1. Ga2 Ta3 [P4/mbm], r2SCAN structure: r²SCAN + Boltzmann transport with a constant mean free path (remark: not checked against measurements) transverse orbital magnetoresistance Δρ/ρ (averaged over three axes, with field times mean free path at 100 T nm) 1.3 %, transverse orbital magnetoresistance Δρ/ρ (averaged over three axes, with field times mean free path at 1000 T nm) 36 %, longitudinal orbital magnetoresistance Δρ/ρ (averaged over three axes, with field times mean free path at 100 T nm) 0.30 %, longitudinal orbital magnetoresistance Δρ/ρ (averaged over three axes, with field times mean free path at 1000 T nm) 6.8 %
2. Ga2O3 in the amorphous phase, O atom (bonded to 3 Ga at 1.83 to 1.96 Å), defect-free, quenched sample 1: r²SCAN with semicore states (remark: such values missed their lab check; a learned potential made the glass) quadrupole coupling C_Q of ¹⁷O 5.75 MHz